## As1 Sb3 Zr5 in P63/mcm, crystal structure from r2SCAN
PBEsol + Boltzmann transport with a constant mean free path results
remark: not checked against measurements
orbital MR (B ⊥ I, Bλ = 100 T nm, three-axis average): 4.9 %
orbital MR (B ⊥ I, Bλ = 1000 T nm, three-axis average): 96 %
longitudinal orbital magnetoresistance Δρ/ρ at Bℓ = 100 T nm, averaged over three axes: 2.9 %
longitudinal orbital magnetoresistance Δρ/ρ at Bℓ = 1000 T nm, averaged over three axes: 38 %

## lutetium palladium silicide (LuPd2Si) in Pnma, r2SCAN-relaxed structure, c < b < a
PBEsol + Boltzmann transport with a constant mean free path results
remark: not checked against measurements
orbital MR (B ⊥ I, Bλ = 100 T nm, three-axis average): 2.6 %
orbital MR (B ⊥ I, Bλ = 1000 T nm, three-axis average): 64 %
longitudinal orbital magnetoresistance Δρ/ρ at Bℓ = 100 T nm, averaged over three axes: 1.4 %
longitudinal orbital magnetoresistance Δρ/ρ at Bℓ = 1000 T nm, averaged over three axes: 23 %

## MgAg2In in Fm-3m, r2SCAN structure
LAK + Boltzmann transport with a constant mean free path results
remark: not checked against measurements; the lattice has imaginary phonons at 295 K in one or more functionals
orbital MR (B ⊥ I, Bλ = 100 T nm, three-axis average): 1.1 %
orbital MR (B ⊥ I, Bλ = 1000 T nm, three-axis average): 25 %
longitudinal orbital magnetoresistance Δρ/ρ at Bℓ = 100 T nm, averaged over three axes: 0.49 %
longitudinal orbital magnetoresistance Δρ/ρ at Bℓ = 1000 T nm, averaged over three axes: 16 %

## Mg-Tl compound Mg2Tl in P-62m, crystal structure from r2SCAN
HSE06 + Boltzmann transport with a constant mean free path results
remark: not checked against measurements
orbital MR (B ⊥ I, Bλ = 100 T nm, three-axis average): 2.7 %
orbital MR (B ⊥ I, Bλ = 1000 T nm, three-axis average): 56 %
longitudinal orbital magnetoresistance Δρ/ρ at Bℓ = 100 T nm, averaged over three axes: 0.82 %
longitudinal orbital magnetoresistance Δρ/ρ at Bℓ = 1000 T nm, averaged over three axes: 13 %

## lanthanum ruthenium aluminum boride (LaRu2Al2B) in P4/mmm, crystal structure from r2SCAN
HSE06 + Boltzmann transport with a constant mean free path results
remark: not checked against measurements
orbital MR (B ⊥ I, Bλ = 100 T nm, three-axis average): 1.4 %
orbital MR (B ⊥ I, Bλ = 1000 T nm, three-axis average): 51 %
longitudinal orbital magnetoresistance Δρ/ρ at Bℓ = 100 T nm, averaged over three axes: 0.44 %
longitudinal orbital magnetoresistance Δρ/ρ at Bℓ = 1000 T nm, averaged over three axes: 12 %

## bismuth palladium selenide (BiPdSe) in P213, crystal structure from r2SCAN
LAK + Boltzmann transport with a constant mean free path results
remark: not checked against measurements
orbital MR (B ⊥ I, Bλ = 100 T nm, three-axis average): 1.7 %
orbital MR (B ⊥ I, Bλ = 1000 T nm, three-axis average): 73 %
longitudinal orbital magnetoresistance Δρ/ρ at Bℓ = 100 T nm, averaged over three axes: 0.92 %
longitudinal orbital magnetoresistance Δρ/ρ at Bℓ = 1000 T nm, averaged over three axes: 23 %

## beta′-NbRu, crystal structure from r2SCAN
r2SCAN + Boltzmann transport with a constant mean free path results
remark: not checked against measurements; the lattice has imaginary phonons at 295 K in one or more functionals
orbital MR (B ⊥ I, Bλ = 100 T nm, three-axis average): 0.44 %
orbital MR (B ⊥ I, Bλ = 1000 T nm, three-axis average): 19 %
longitudinal orbital magnetoresistance Δρ/ρ at Bℓ = 100 T nm, averaged over three axes: 0.23 %
longitudinal orbital magnetoresistance Δρ/ρ at Bℓ = 1000 T nm, averaged over three axes: 7.4 %

## TiAs2-type hafnium diantimonide, r2SCAN-optimized geometry with lattice parameters c < a < b
LAK + Boltzmann transport with a constant mean free path results
remark: not checked against measurements
orbital MR (B ⊥ I, Bλ = 100 T nm, three-axis average): 3.5 %
orbital MR (B ⊥ I, Bλ = 1000 T nm, three-axis average): 110 %
longitudinal orbital magnetoresistance Δρ/ρ at Bℓ = 100 T nm, averaged over three axes: 1.0 %
longitudinal orbital magnetoresistance Δρ/ρ at Bℓ = 1000 T nm, averaged over three axes: 12 %

## hexagonal vanadium disilicide, crystal structure from r2SCAN
r2SCAN + Boltzmann transport with a constant mean free path results
remark: not checked against measurements
orbital MR (B ⊥ I, Bλ = 100 T nm, three-axis average): 0.81 %
orbital MR (B ⊥ I, Bλ = 1000 T nm, three-axis average): 32 %
longitudinal orbital magnetoresistance Δρ/ρ at Bℓ = 100 T nm, averaged over three axes: 0.46 %
longitudinal orbital magnetoresistance Δρ/ρ at Bℓ = 1000 T nm, averaged over three axes: 19 %

## L12 YPd3 in Pm-3m, crystal structure from r2SCAN
HSE06 + Boltzmann transport with a constant mean free path results
remark: not checked against measurements
orbital MR (B ⊥ I, Bλ = 100 T nm, three-axis average): 0.20 %
orbital MR (B ⊥ I, Bλ = 1000 T nm, three-axis average): 14 %
longitudinal orbital magnetoresistance Δρ/ρ at Bℓ = 100 T nm, averaged over three axes: 0.18 %
longitudinal orbital magnetoresistance Δρ/ρ at Bℓ = 1000 T nm, averaged over three axes: 11 %

## L1₁-ordered PtCu, crystal structure from r2SCAN
r2SCAN+SOC + Boltzmann transport with a constant mean free path results
remark: not checked against measurements
orbital MR (B ⊥ I, Bλ = 100 T nm, three-axis average): 0.52 %
orbital MR (B ⊥ I, Bλ = 1000 T nm, three-axis average): 19 %
longitudinal orbital magnetoresistance Δρ/ρ at Bℓ = 100 T nm, averaged over three axes: 0.085 %
longitudinal orbital magnetoresistance Δρ/ρ at Bℓ = 1000 T nm, averaged over three axes: 3.2 %

## yttrium molybdenum silicide (Y2Mo3Si4) in P21/c, r2SCAN-optimized geometry with lattice parameters c < a < b
LAK + Boltzmann transport with a constant mean free path results
remark: not checked against measurements
orbital MR (B ⊥ I, Bλ = 100 T nm, three-axis average): 4.5 %
orbital MR (B ⊥ I, Bλ = 1000 T nm, three-axis average): 110 %
longitudinal orbital magnetoresistance Δρ/ρ at Bℓ = 100 T nm, averaged over three axes: 2.4 %
longitudinal orbital magnetoresistance Δρ/ρ at Bℓ = 1000 T nm, averaged over three axes: 34 %

## PdSbTe in P213, r2SCAN structure
r2SCAN + Boltzmann transport with a constant mean free path results
remark: not checked against measurements
orbital MR (B ⊥ I, Bλ = 100 T nm, three-axis average): 1.3 %
orbital MR (B ⊥ I, Bλ = 1000 T nm, three-axis average): 47 %
longitudinal orbital magnetoresistance Δρ/ρ at Bℓ = 100 T nm, averaged over three axes: 0.81 %
longitudinal orbital magnetoresistance Δρ/ρ at Bℓ = 1000 T nm, averaged over three axes: 32 %

## shandite-type Ni3In2S2, crystal structure from r2SCAN
HSE06 + Boltzmann transport with a constant mean free path results
remark: not checked against measurements
orbital MR (B ⊥ I, Bλ = 100 T nm, three-axis average): 2.3 %
orbital MR (B ⊥ I, Bλ = 1000 T nm, three-axis average): 57 %
longitudinal orbital magnetoresistance Δρ/ρ at Bℓ = 100 T nm, averaged over three axes: 1.9 %
longitudinal orbital magnetoresistance Δρ/ρ at Bℓ = 1000 T nm, averaged over three axes: 38 %

## Ru-Al compound Ru2Al3 in I4/mmm, crystal structure from r2SCAN
PBEsol + Boltzmann transport with a constant mean free path results
remark: not checked against measurements
orbital MR (B ⊥ I, Bλ = 100 T nm, three-axis average): 0.71 %
orbital MR (B ⊥ I, Bλ = 1000 T nm, three-axis average): 26 %
longitudinal orbital magnetoresistance Δρ/ρ at Bℓ = 100 T nm, averaged over three axes: 0.14 %
longitudinal orbital magnetoresistance Δρ/ρ at Bℓ = 1000 T nm, averaged over three axes: 7.2 %

## diniobium carbide in Pnma, structure optimized with r2SCAN, axes chosen so that a > c > b
HSE06 + Boltzmann transport with a constant mean free path results
remark: not checked against measurements
orbital MR (B ⊥ I, Bλ = 100 T nm, three-axis average): 3.3 %
orbital MR (B ⊥ I, Bλ = 1000 T nm, three-axis average): 89 %
longitudinal orbital magnetoresistance Δρ/ρ at Bℓ = 100 T nm, averaged over three axes: 1.8 %
longitudinal orbital magnetoresistance Δρ/ρ at Bℓ = 1000 T nm, averaged over three axes: 30 %